Compound & Method & Remark & Result \\
\hline
bilayer TiGeTe & r2SCAN+rVV10 & this method failed a lab check: work of separation & ideal work of separation 0.460 J/m^2 \\
film of TiSb2(112) (I4/mcm) on ZnS(110) (F-43m) & r2SCAN+rVV10 & this method failed a lab check: work of separation & work of separation W_sep 0.806 J/m^2 \\
film of BeTe(110) (F-43m) on BP(110) (F-43m) & r2SCAN+rVV10 & - & work of separation W_sep 0.923 J/m^2; shortest film–substrate distance 2.02 Å; interfacial dipole -1.07 eV \\
film of HfO2(101) (P42/nmc) on NbBO4(100) (I41/amd) & r2SCAN+rVV10 & - & work of separation W_sep 1.74 J/m^2; shortest film–substrate distance 1.85 Å; interfacial dipole -0.950 eV \\